Computed values

## La₂W₄PbSiGe₂C₂ (I4mm)
LDA results
remark: doubtful: it includes the strain energy of another functional's geometry
La₂W₄SiGe₃C₂–La₂W₄Pb₃SiC₂ mixing energy (I4mm endmembers as reference): -1.968 meV per atom